DFT (PBEsol) predicts that an O-on-F substitution (O$_{F}$) in α-cristobalite-type beryllium fluoride (1 in 16) has an energy of substitution of 3.96 eV. SevenNet-0 (machine-learned potential) gives Cu$_{4}$Zr$_{3}$Sc (space group No. 123) (remark: without LO-TO splitting) a highest phonon wavenumber at q = 0 (without LO–TO splitting) of 166 cm-1.